Calculated properties

r2SCAN gives a (001)-oriented surface of Ti4C2O (C2/m) (4.6 Å film) an average nearest-neighbor distance of 2.073 angstrom, a distance between the top and bottom atomic planes of the slab of 2.719 angstrom and a min. internuclear distance of 2.056 angstrom.